Calculated properties

Y2Ga7(40-1) surface (C2/m, No. 12) by DFT (r2SCAN) -> surface energy 0.88 J/m²
YSc3O6(10-3) surface (P21/m, No. 11) by DFT (r2SCAN) -> surface energy 1.45 J/m²
Ni7Ir(110) surface (Fm-3m, No. 225) by DFT (r2SCAN) -> surface energy 2.50 J/m²
cubic perovskite BaMoO3(210) surface (Pm-3m, No. 221) by DFT (r2SCAN) -> surface energy 1.47 J/m²
KBaHg6(001) surface (Amm2, No. 38) by DFT (r2SCAN) -> surface energy 0.34 J/m²
Mn3FeCo4 (P4/mmm), (111) surface by DFT (r2SCAN) -> surface energy 2.66 J/m²
luzonite Ga0.75Al0.25As(310) surface by DFT (r2SCAN) (remark: perhaps lowered by a distortion) -> surface energy 0.98 J/m²
Zr2Ga3(100) surface (Fdd2, No. 43) by DFT (r2SCAN) -> surface energy 1.64 J/m²